Relaxed structures from a DFT study of SiH2Cl2 adsorbed on bare Ru(10-10)

They can include metastable forms and reference structures, such as a clean host or a free molecule. Learned potentials proposed many of the starting structures, and made any amorphous part.

A slab (Cl2H2Ru64Si), relaxed in r2SCAN+rVV10 with the first 32 atoms held:
69
Lattice="10.788 0 0 -5.394 8.5036 0 0 0 29" pbc="T T F"
Ru 0 1.063 5
Ru 2.697 1.063 5
Ru 5.394 1.063 5
Ru 8.091 1.063 5
Ru -2.697 5.315 5
Ru 0 5.315 5
Ru 2.697 5.315 5
Ru 5.394 5.315 5
Ru -1.349 3.189 5.779
Ru 1.349 3.189 5.779
Ru 4.045 3.189 5.779
Ru 6.743 3.189 5.779
Ru -4.045 7.441 5.779
Ru -1.349 7.441 5.779
Ru 1.349 7.441 5.779
Ru 4.045 7.441 5.779
Ru 1.349 1.063 7.336
Ru 4.045 1.063 7.336
Ru 6.743 1.063 7.336
Ru 9.44 1.063 7.336
Ru -1.349 5.315 7.336
Ru 1.349 5.315 7.336
Ru 4.045 5.315 7.336
Ru 6.743 5.315 7.336
Ru 0 3.189 8.114
Ru 2.697 3.189 8.114
Ru 5.394 3.189 8.114
Ru 8.091 3.189 8.114
Ru -2.697 7.441 8.114
Ru 0 7.441 8.114
Ru 2.697 7.441 8.114
Ru 5.394 7.441 8.114
Ru 0.008 1.071 9.696
Ru 2.693 1.065 9.715
Ru 5.398 1.065 9.715
Ru 8.083 1.071 9.696
Ru -2.7 5.309 9.7
Ru 0.003 5.309 9.701
Ru 2.701 5.324 9.703
Ru 5.39 5.324 9.704
Ru -1.349 3.175 10.444
Ru 4.046 3.187 10.433
Ru 1.363 3.187 10.468
Ru 6.728 3.187 10.468
Ru -4.038 7.44 10.466
Ru -1.349 7.43 10.48
Ru 1.341 7.44 10.466
Ru 4.045 7.444 10.49
Ru 1.355 1.035 12.007
Ru 6.736 1.035 12.007
Ru 9.44 1.048 12.006
Ru 4.046 1.075 12.01
Ru -1.348 5.292 12.001
Ru 1.369 5.342 12.001
Ru 4.046 5.28 11.993
Ru 6.723 5.341 12.001
Ru 2.695 3.19 12.71
Ru 5.396 3.19 12.709
Ru -2.668 7.437 12.69
Ru -0.029 7.437 12.69
Ru 0.033 3.255 12.771
Ru 8.059 3.255 12.773
Ru 2.699 7.443 12.751
Ru 5.392 7.443 12.751
H 1.328 3.334 13.95
H 6.762 3.334 13.951
Si 9.442 1.984 14.167
Cl 4.045 6.885 14.66
Cl 9.444 1.477 16.133

A slab (Cl2H2Ru64Si), relaxed in r2SCAN+rVV10 with the first 32 atoms held:
69
Lattice="10.788 0 0 -5.394 8.5036 0 0 0 29" pbc="T T F"
Ru 0 1.063 5
Ru 2.697 1.063 5
Ru 5.394 1.063 5
Ru 8.091 1.063 5
Ru -2.697 5.315 5
Ru 0 5.315 5
Ru 2.697 5.315 5
Ru 5.394 5.315 5
Ru -1.349 3.189 5.779
Ru 1.349 3.189 5.779
Ru 4.045 3.189 5.779
Ru 6.743 3.189 5.779
Ru -4.045 7.441 5.779
Ru -1.349 7.441 5.779
Ru 1.349 7.441 5.779
Ru 4.045 7.441 5.779
Ru 1.349 1.063 7.336
Ru 4.045 1.063 7.336
Ru 6.743 1.063 7.336
Ru 9.44 1.063 7.336
Ru -1.349 5.315 7.336
Ru 1.349 5.315 7.336
Ru 4.045 5.315 7.336
Ru 6.743 5.315 7.336
Ru 0 3.189 8.114
Ru 2.697 3.189 8.114
Ru 5.394 3.189 8.114
Ru 8.091 3.189 8.114
Ru -2.697 7.441 8.114
Ru 0 7.441 8.114
Ru 2.697 7.441 8.114
Ru 5.394 7.441 8.114
Ru -0.003 1.072 9.701
Ru 2.697 1.071 9.702
Ru 5.394 1.063 9.701
Ru 8.094 1.069 9.704
Ru -2.706 5.312 9.695
Ru 0.005 5.322 9.694
Ru 2.692 5.308 9.717
Ru 5.399 5.303 9.716
Ru -1.348 3.186 10.463
Ru 1.348 3.183 10.496
Ru 4.046 3.182 10.464
Ru 6.741 3.188 10.496
Ru -4.057 7.44 10.452
Ru -1.364 7.434 10.469
Ru 1.359 7.441 10.462
Ru 4.054 7.442 10.458
Ru 1.338 1.044 11.993
Ru 4.06 1.073 12.009
Ru 6.756 1.059 11.989
Ru 9.441 1.096 12.009
Ru -1.35 5.256 11.972
Ru 1.362 5.333 11.99
Ru 4.041 5.291 12.012
Ru 6.73 5.346 11.999
Ru 2.675 3.184 12.739
Ru 5.418 3.196 12.741
Ru 2.7 7.443 12.707
Ru 5.374 7.436 12.674
Ru -2.694 7.514 12.717
Ru 0.041 3.175 12.765
Ru 8.05 3.179 12.764
Ru 0.008 7.483 12.77
H 1.317 7.563 13.942
Si -1.392 6.116 14.138
Cl 1.366 3.237 14.744
Cl 6.722 3.196 14.746
H -1.392 5.577 15.526

A slab (Cl2H2Ru64Si), relaxed in r2SCAN+rVV10 with the first 32 atoms held:
69
Lattice="10.788 0 0 -5.394 8.5036 0 0 0 29" pbc="T T F"
Ru 0 1.063 5
Ru 2.697 1.063 5
Ru 5.394 1.063 5
Ru 8.091 1.063 5
Ru -2.697 5.315 5
Ru 0 5.315 5
Ru 2.697 5.315 5
Ru 5.394 5.315 5
Ru -1.349 3.189 5.779
Ru 1.349 3.189 5.779
Ru 4.045 3.189 5.779
Ru 6.743 3.189 5.779
Ru -4.045 7.441 5.779
Ru -1.349 7.441 5.779
Ru 1.349 7.441 5.779
Ru 4.045 7.441 5.779
Ru 1.349 1.063 7.336
Ru 4.045 1.063 7.336
Ru 6.743 1.063 7.336
Ru 9.44 1.063 7.336
Ru -1.349 5.315 7.336
Ru 1.349 5.315 7.336
Ru 4.045 5.315 7.336
Ru 6.743 5.315 7.336
Ru 0 3.189 8.114
Ru 2.697 3.189 8.114
Ru 5.394 3.189 8.114
Ru 8.091 3.189 8.114
Ru -2.697 7.441 8.114
Ru 0 7.441 8.114
Ru 2.697 7.441 8.114
Ru 5.394 7.441 8.114
Ru 8.098 1.049 9.699
Ru -0.004 1.056 9.705
Ru 2.695 1.066 9.702
Ru 5.395 1.068 9.703
Ru -2.699 5.321 9.712
Ru 0.003 5.313 9.709
Ru 2.698 5.323 9.703
Ru 5.397 5.316 9.695
Ru 6.754 3.188 10.444
Ru 1.332 7.44 10.447
Ru -1.347 3.187 10.461
Ru 1.348 3.194 10.458
Ru 4.047 3.201 10.491
Ru -4.052 7.439 10.481
Ru -1.351 7.443 10.481
Ru 4.059 7.423 10.484
Ru 1.35 1.071 12.008
Ru 4.041 1.066 12.008
Ru 6.731 1.083 11.99
Ru 9.451 1.077 12.003
Ru -1.347 5.312 12.014
Ru 1.334 5.317 12.012
Ru 6.751 5.306 12.004
Ru 4.058 5.312 12.075
Ru 2.676 3.147 12.726
Ru 5.431 3.128 12.718
Ru 0.004 3.197 12.681
Ru 8.096 3.192 12.673
Ru -2.68 7.439 12.683
Ru -0.023 7.44 12.681
Ru 2.637 7.501 12.743
Ru 5.428 7.484 12.757
H 4.126 4.043 13.577
H 2.325 8.216 14.167
Si 3.592 6.127 14.273
Cl 5.398 6.966 15.199
Cl 2.78 5.142 15.888

A slab (Cl2H2Ru64Si), relaxed in r2SCAN+rVV10 with the first 32 atoms held:
69
Lattice="10.788 0 0 -5.394 8.5036 0 0 0 29" pbc="T T F"
Ru 0 1.063 5
Ru 2.697 1.063 5
Ru 5.394 1.063 5
Ru 8.091 1.063 5
Ru -2.697 5.315 5
Ru 0 5.315 5
Ru 2.697 5.315 5
Ru 5.394 5.315 5
Ru -1.349 3.189 5.779
Ru 1.349 3.189 5.779
Ru 4.045 3.189 5.779
Ru 6.743 3.189 5.779
Ru -4.045 7.441 5.779
Ru -1.349 7.441 5.779
Ru 1.349 7.441 5.779
Ru 4.045 7.441 5.779
Ru 1.349 1.063 7.336
Ru 4.045 1.063 7.336
Ru 6.743 1.063 7.336
Ru 9.44 1.063 7.336
Ru -1.349 5.315 7.336
Ru 1.349 5.315 7.336
Ru 4.045 5.315 7.336
Ru 6.743 5.315 7.336
Ru 0 3.189 8.114
Ru 2.697 3.189 8.114
Ru 5.394 3.189 8.114
Ru 8.091 3.189 8.114
Ru -2.697 7.441 8.114
Ru 0 7.441 8.114
Ru 2.697 7.441 8.114
Ru 5.394 7.441 8.114
Ru 0.001 1.067 9.699
Ru 2.701 1.064 9.712
Ru 5.388 1.058 9.712
Ru 8.085 1.055 9.706
Ru -2.689 5.317 9.677
Ru -0.004 5.324 9.712
Ru 2.688 5.318 9.668
Ru 5.392 5.317 9.698
Ru -1.352 3.184 10.469
Ru 1.344 3.182 10.469
Ru 4.036 3.2 10.485
Ru 6.746 3.202 10.481
Ru -4.037 7.433 10.49
Ru 1.348 7.435 10.485
Ru 4.04 7.432 10.453
Ru -1.349 7.451 10.467
Ru 9.433 1.036 12.003
Ru 1.331 1.072 12.005
Ru 4.065 1.05 12.025
Ru 6.754 1.081 11.981
Ru -1.341 5.337 12.004
Ru 1.351 5.273 11.992
Ru 6.81 5.299 12.003
Ru 3.977 5.35 12.004
Ru -0.036 3.195 12.684
Ru 2.66 3.208 12.735
Ru 5.392 3.216 12.741
Ru 8.13 3.164 12.693
Ru -2.719 7.43 12.728
Ru 0.03 7.412 12.736
Ru 5.421 7.442 12.735
Ru 2.667 7.468 12.759
H -4.043 8.393 13.625
Si 5.406 5.345 13.96
Cl 3.999 1.996 14.368
Cl 1.332 7.505 14.737
H 5.366 5.3 15.45

A slab (Cl2H2Ru64Si), relaxed in rev-vdW-DF2 with the first 32 atoms held:
69
Lattice="10.8452 0 0 -5.4226 8.5487 0 0 0 29.1537" pbc="T T F"
Ru 0 1.069 5.027
Ru 2.711 1.069 5.027
Ru 5.423 1.069 5.027
Ru 8.134 1.069 5.027
Ru -2.711 5.343 5.027
Ru 0 5.343 5.027
Ru 2.711 5.343 5.027
Ru 5.423 5.343 5.027
Ru -1.356 3.206 5.81
Ru 1.356 3.206 5.81
Ru 4.066 3.206 5.81
Ru 6.779 3.206 5.81
Ru -4.066 7.48 5.81
Ru -1.356 7.48 5.81
Ru 1.356 7.48 5.81
Ru 4.066 7.48 5.81
Ru 1.356 1.069 7.375
Ru 4.066 1.069 7.375
Ru 6.779 1.069 7.375
Ru 9.49 1.069 7.375
Ru -1.356 5.343 7.375
Ru 1.356 5.343 7.375
Ru 4.066 5.343 7.375
Ru 6.779 5.343 7.375
Ru 0 3.206 8.157
Ru 2.711 3.206 8.157
Ru 5.423 3.206 8.157
Ru 8.134 3.206 8.157
Ru -2.711 7.48 8.157
Ru 0 7.48 8.157
Ru 2.711 7.48 8.157
Ru 5.423 7.48 8.157
Ru -0.001 1.068 9.75
Ru 2.713 1.068 9.75
Ru 5.422 5.344 9.75
Ru 5.425 1.065 9.754
Ru 8.132 1.065 9.754
Ru -2.71 5.344 9.75
Ru 0.002 5.347 9.754
Ru 2.709 5.347 9.754
Ru -1.355 3.206 10.514
Ru 1.356 3.206 10.514
Ru 4.066 3.206 10.514
Ru 6.778 3.207 10.513
Ru -4.067 7.481 10.531
Ru -1.352 7.48 10.53
Ru 4.064 7.48 10.53
Ru 1.356 7.481 10.553
Ru 1.356 1.08 12.075
Ru 4.062 1.077 12.07
Ru 6.778 1.082 12.076
Ru 9.494 1.077 12.07
Ru -1.364 5.333 12.072
Ru 1.356 5.331 12.073
Ru 4.075 5.333 12.072
Ru 6.778 5.332 12.075
Ru -2.735 7.483 12.74
Ru 5.447 7.483 12.74
Ru -0.003 3.209 12.755
Ru 2.714 3.209 12.755
Ru 5.421 3.204 12.755
Ru 8.136 3.204 12.755
Ru -0.018 7.476 12.783
Ru 2.729 7.476 12.783
H 6.778 1.338 15.241
Cl -0.318 7.473 15.32
Cl 3.029 7.473 15.32
Si 6.778 0.019 15.915
H 6.778 0.015 17.401

A slab (Cl2H2Ru64Si), relaxed in vdW-DF2 with the first 32 atoms held:
69
Lattice="11.1785 0 0 -5.5893 8.8114 0 0 0 30.0498" pbc="T T F"
Ru 0 1.101 5.181
Ru 2.795 1.101 5.181
Ru 5.589 1.101 5.181
Ru 8.384 1.101 5.181
Ru -2.795 5.507 5.181
Ru 0 5.507 5.181
Ru 2.795 5.507 5.181
Ru 5.589 5.507 5.181
Ru -1.398 3.304 5.988
Ru 1.398 3.304 5.988
Ru 4.191 3.304 5.988
Ru 6.987 3.304 5.988
Ru -4.191 7.71 5.988
Ru -1.398 7.71 5.988
Ru 1.398 7.71 5.988
Ru 4.191 7.71 5.988
Ru 1.398 1.101 7.602
Ru 4.191 1.101 7.602
Ru 6.987 1.101 7.602
Ru 9.782 1.101 7.602
Ru -1.398 5.507 7.602
Ru 1.398 5.507 7.602
Ru 4.191 5.507 7.602
Ru 6.987 5.507 7.602
Ru 0 3.304 8.408
Ru 2.795 3.304 8.408
Ru 5.589 3.304 8.408
Ru 8.384 3.304 8.408
Ru -2.795 7.71 8.408
Ru 0 7.71 8.408
Ru 2.795 7.71 8.408
Ru 5.589 7.71 8.408
Ru -0.001 1.1 10.05
Ru 2.796 1.1 10.05
Ru -2.793 5.509 10.05
Ru 5.588 5.509 10.05
Ru 5.591 1.099 10.054
Ru 8.382 1.099 10.054
Ru 0.002 5.51 10.055
Ru 2.793 5.51 10.055
Ru -1.397 3.305 10.837
Ru 1.397 3.304 10.836
Ru 4.191 3.305 10.837
Ru 6.987 3.307 10.835
Ru -4.192 7.711 10.85
Ru -1.391 7.71 10.855
Ru 1.397 7.711 10.878
Ru 4.186 7.71 10.854
Ru 1.397 1.114 12.456
Ru 4.186 1.112 12.451
Ru 6.987 1.118 12.455
Ru 9.787 1.112 12.451
Ru -1.405 5.497 12.453
Ru 1.397 5.494 12.455
Ru 4.2 5.497 12.453
Ru 6.987 5.496 12.456
Ru -0.002 3.308 13.148
Ru 2.797 3.308 13.148
Ru 5.588 3.303 13.148
Ru 8.385 3.303 13.148
Ru -2.819 7.712 13.129
Ru 5.614 7.712 13.129
Ru -0.017 7.71 13.164
Ru 2.812 7.71 13.164
Cl -0.296 7.73 16.014
Cl 3.091 7.73 16.014
H 6.987 1.302 16.084
Si 1.397 8.771 16.676
H 1.397 8.73 18.146

A slab (Cl2H2Ru64Si), relaxed in rev-vdW-DF2 with the first 32 atoms held:
69
Lattice="10.8452 0 0 -5.4226 8.5487 0 0 0 29.1537" pbc="T T F"
Ru 0 1.069 5.027
Ru 2.711 1.069 5.027
Ru 5.423 1.069 5.027
Ru 8.134 1.069 5.027
Ru -2.711 5.343 5.027
Ru 0 5.343 5.027
Ru 2.711 5.343 5.027
Ru 5.423 5.343 5.027
Ru -1.356 3.206 5.81
Ru 1.356 3.206 5.81
Ru 4.066 3.206 5.81
Ru 6.779 3.206 5.81
Ru -4.066 7.48 5.81
Ru -1.356 7.48 5.81
Ru 1.356 7.48 5.81
Ru 4.066 7.48 5.81
Ru 1.356 1.069 7.375
Ru 4.066 1.069 7.375
Ru 6.779 1.069 7.375
Ru 9.49 1.069 7.375
Ru -1.356 5.343 7.375
Ru 1.356 5.343 7.375
Ru 4.066 5.343 7.375
Ru 6.779 5.343 7.375
Ru 0 3.206 8.157
Ru 2.711 3.206 8.157
Ru 5.423 3.206 8.157
Ru 8.134 3.206 8.157
Ru -2.711 7.48 8.157
Ru 0 7.48 8.157
Ru 2.711 7.48 8.157
Ru 5.423 7.48 8.157
Ru 0.001 1.072 9.746
Ru -2.704 5.345 9.725
Ru 2.703 5.346 9.718
Ru 5.421 5.346 9.746
Ru 2.716 1.069 9.759
Ru 5.417 1.063 9.76
Ru 8.129 1.062 9.752
Ru -0.003 5.352 9.757
Ru -1.359 3.202 10.52
Ru 1.353 3.199 10.52
Ru 4.058 3.216 10.536
Ru 6.781 3.218 10.531
Ru -4.058 7.473 10.538
Ru -1.355 7.489 10.521
Ru 1.355 7.475 10.537
Ru 4.061 7.472 10.507
Ru 6.79 1.087 12.041
Ru 9.485 1.044 12.063
Ru 1.339 1.078 12.064
Ru 4.088 1.054 12.084
Ru 1.358 5.302 12.05
Ru 6.846 5.329 12.06
Ru -1.349 5.363 12.064
Ru 3.999 5.376 12.062
Ru -0.036 3.211 12.749
Ru 2.673 3.226 12.799
Ru 5.424 3.235 12.805
Ru 8.174 3.183 12.758
Ru -2.732 7.469 12.791
Ru 0.029 7.452 12.802
Ru 2.683 7.508 12.821
Ru 5.447 7.479 12.797
H -4.066 8.436 13.69
Si 5.436 5.372 14.033
Cl 4.023 2.014 14.43
Cl 1.344 7.518 14.804
H 5.398 5.34 15.532

A slab (Cl2H2Ru64Si), relaxed in vdW-DF2 with the first 32 atoms held:
69
Lattice="11.1785 0 0 -5.5893 8.8114 0 0 0 30.0498" pbc="T T F"
Ru 0 1.101 5.181
Ru 2.795 1.101 5.181
Ru 5.589 1.101 5.181
Ru 8.384 1.101 5.181
Ru -2.795 5.507 5.181
Ru 0 5.507 5.181
Ru 2.795 5.507 5.181
Ru 5.589 5.507 5.181
Ru -1.398 3.304 5.988
Ru 1.398 3.304 5.988
Ru 4.191 3.304 5.988
Ru 6.987 3.304 5.988
Ru -4.191 7.71 5.988
Ru -1.398 7.71 5.988
Ru 1.398 7.71 5.988
Ru 4.191 7.71 5.988
Ru 1.398 1.101 7.602
Ru 4.191 1.101 7.602
Ru 6.987 1.101 7.602
Ru 9.782 1.101 7.602
Ru -1.398 5.507 7.602
Ru 1.398 5.507 7.602
Ru 4.191 5.507 7.602
Ru 6.987 5.507 7.602
Ru 0 3.304 8.408
Ru 2.795 3.304 8.408
Ru 5.589 3.304 8.408
Ru 8.384 3.304 8.408
Ru -2.795 7.71 8.408
Ru 0 7.71 8.408
Ru 2.795 7.71 8.408
Ru 5.589 7.71 8.408
Ru 0 1.1 10.047
Ru -2.786 5.511 10.02
Ru 2.782 5.509 10.017
Ru 2.799 1.105 10.055
Ru 5.587 1.102 10.056
Ru 8.377 1.099 10.055
Ru 0.001 5.514 10.06
Ru 5.588 5.514 10.053
Ru -1.4 3.299 10.847
Ru 1.39 3.3 10.829
Ru -1.392 7.703 10.813
Ru 4.178 7.697 10.829
Ru 4.181 3.322 10.875
Ru 6.984 3.321 10.865
Ru -4.181 7.697 10.872
Ru 1.4 7.705 10.868
Ru 1.388 1.125 12.428
Ru 4.223 1.054 12.414
Ru 6.979 1.132 12.422
Ru 9.791 1.064 12.44
Ru 1.412 5.447 12.423
Ru -1.398 5.538 12.443
Ru 4.114 5.547 12.463
Ru 7.072 5.486 12.456
Ru -0.038 3.311 13.137
Ru 2.766 3.287 13.206
Ru 5.563 3.326 13.215
Ru 8.433 3.267 13.151
Ru 0.011 7.69 13.201
Ru 5.64 7.714 13.206
Ru -2.798 7.751 13.187
Ru 2.767 7.76 13.219
H -4.209 8.238 14.323
Si 5.62 5.555 14.424
Cl 4.04 2.651 15.216
Cl 1.371 7.718 15.271
H 5.62 5.504 15.911
